DFT results

[r²SCAN] (100)-oriented Nb1 O4 V1 surface (No. 113), 7.0 Å film: magnetic moment = 0.2 μ_B/atom
[r²SCAN] Ag3 Au3 In4 Pd3 Sn2 (No. 146) (remark: doubtful: the cell and its end members may not have kept one structure): mixing energy relative to PdAuAgSn2 and PdAuAgIn2 in the P3m1 structure = -19.03 meV per atom
[LDA] CaRuBN (P4/nmm), Ir substituting for Ru, 25% Ir: electronic DOS in a window of about ±0.4 eV centered on the Fermi energy = 0.476 states/eV per atom
[HSE] Cr1 Cu3 Pd3, (0001) slab, about 11 Å thick (on the ordered crystal's own axes), with V for the outermost Cr: WF = 4.6 eV
[r2SCAN+rVV10] (10-10)-oriented Cd3 S2 Te1 surface (No. 186), 3.7 Å film: computed minimum direct band gap = 1.768 eV
[HSE] W3MoSe4Te4 (P-6m2), Sb substituting for Mo, 1 in 4 (remark: doubtful: it includes the strain energy of another functional's geometry): substitution energy = 4.2 eV
[TASK] SrAl2Te4, (100) film, about 12 Å thick (on the ordered crystal's own axes): computed minimum direct band gap = 3.132 eV
[r2SCAN+SOC] (010)-oriented Ba1 Ca1 Zn1 surface (No. 12), 8.9 Å film: electronic DOS in a window of about ±0.2 eV centered on the Fermi energy = 1.028 states/eV per atom
[GGA-PBEsol] (110)-oriented Cu1 Gd3 O6 surface (No. 2), 11.8 Å film: ionization potential (IP) = 5.5 eV
[GGA-PBEsol] FeCo7Ni2 (P-1), Mn substituting for Co (next to 9 Co, 1 Fe and 2 Ni), 1 in 21: substitution energy = 0.3 eV
[LDA] YCuSi (P63/mmc), (11-20) surface, 4.1 Å film (remark: doubtful: the gap is so narrow that the bands may be crossed or inverted): computed minimum direct band gap = 0.364 eV
[r²SCAN] scandium monotelluride (ScTe) (No. 194), (11-20) face, 8.1 Å film: electronic DOS in a window of about ±0.4 eV centered on the Fermi energy = 0.882 states/eV per atom
[GGA-PBEsol] barium metatantalate (BaTa2O6) (No. 12), point defect Nb_{Ta}, 1 in 12 (remark: doubtful: the cell isn't fully relaxed): substitution energy = 0.5 eV
[optB88-vdW] Br5 Cl1 Rb2 Zr1 (No. 107), point defect Se_{Cl}, 1 in 4: total spin magnetic moment of the cell = 1.001 μB, largest atomic spin magnetic moment = 0.425 μB
[SG4] Se1 Si2, point defect S_{Se} in a sheet, 1 in 16: ionization potential (IP) = 4.6 eV
[r²SCAN] (010)-oriented Pb4 S1 Se3 surface (No. 12), 8.6 Å film: ⟨dNN⟩ = 2.812 Å, slab thickness between the outermost nuclei = 6.546 Å, minimum atomic pair distance r_min = 2.736 Å
[GGA-PBEsol] (10-10)-oriented Pd1 Zn5 surface (No. 189), 4.1 Å film: computed band gap Eg = 0.0 eV
[r2SCAN+D3(BJ)] In3SbTe6 (P21/m), Se substituting for Te (site 1 of 6), 1 in 24: substitution energy = -0.4 eV
[SevenNet-l3i5 (machine-learned potential)] RuIrO4 (Cmmm), N substituting for O (next to 2 Ir and 1 Ru), 1 in 16: substitution energy = 2.5 eV
[GGA-PBEsol] Br1 Cd1 Cl2 Cs1 (No. 123), point defect I_{Cl}, 1 in 12: a = 5.272 Å, c-axis lattice parameter = 5.477 Å, mean distance between the dopant and its 2 nearest neighbours = 2.851 Å, ΔV_atom/V_atom = 2.374 %
[r2SCAN+SOC] (010)-oriented Ga5 Rh6 Sc1 surface (No. 65), 19.2 Å film: electronic DOS in a window of about ±0.2 eV centered on the Fermi energy = 0.323 states/eV per atom
[mBEEF] Ag1 Ca1 Cu1 Y1 (No. 216), point defect v_{Ca}[0], 32-atom cell, from the pure elements (remark: doubtful: it includes the strain energy of another functional's geometry): formation energy E_f = 1.9 eV
[r²SCAN] (010)-oriented Pb1 Sn2 Te3 surface (No. 71), 15.9 Å film: EA = 3.7 eV
[GGA-PBEsol] Al2 Se1 Si1 (No. 122): ΔHf = -0.3 eV atom⁻¹
[DD-r2SCANH] Al7 Ga1 N8 (No. 38), point defect v_{Al}[0] (site 1 of 5), 48-atom cell (remark: doubtful: a hybrid seldom loses a moment, so this one has probably kept a false state from its start): computed max. energy gap near EF = 3.379 eV, computed HOMO-LUMO energy gap ΔEHL = 0.000 eV, total spin magnetic moment of the cell = 0.000 μB, largest atomic spin magnetic moment = 0.519 μB
[HSE] ScCuSnS3 (Cmc21): ΔHf = -1.1 eV atom⁻¹
[r²SCAN] Co3 Fe5 (No. 123), point defect Fe_{Co}[0] (site 2 of 2), 32-atom cell: electronic DOS in a window of about ±0.4 eV centered on the Fermi energy = 0.351 states/eV per atom, electron spin polarization in an energy window around EF = -24.56 %, total spin magnetic moment of the cell = 77.37 μB, largest atomic spin magnetic moment = 2.963 μB
[r²SCAN] Mg7Al (I4/mmm), neutral Mg vacancy (next to 12 Mg), 40-atom cell, Al-rich (remark: doubtful): formation energy E_f = 0.8 eV
[PET-OMAD-S (machine-learned potential)] Cu1 Pd2 Pt1 (No. 63): minimum optical phonon frequency ω_min at the Γ point (imaginary modes negative) = 77.32 cm⁻¹
[HSE] magnesium orthogermanate (Mg2GeO4) (No. 55), (010) face, 9.0 Å film: ⟨dNN⟩ = 1.903 Å, slab thickness between the outermost nuclei = 7.720 Å, minimum atomic pair distance r_min = 1.816 Å
[HSE] Cu1 In1 (No. 194), point defect Cu_{In}[0], 24-atom cell, Cu-rich (remark: doubtful: it includes the strain energy of another functional's geometry): formation energy E_f = 0.3 eV
[rigid-ion Morse (force field)] titanium orthosilicate (TiSiO4) (No. 113): C44 = 127.5 GPa, Poisson's ratio (Voigt–Reuss–Hill average) = 0.274, polycrystalline longitudinal sound velocity = 10.35 km s⁻¹, polycrystalline shear wave velocity = 5.775 km s⁻¹, Debye temperature (elastic) = 907.5 K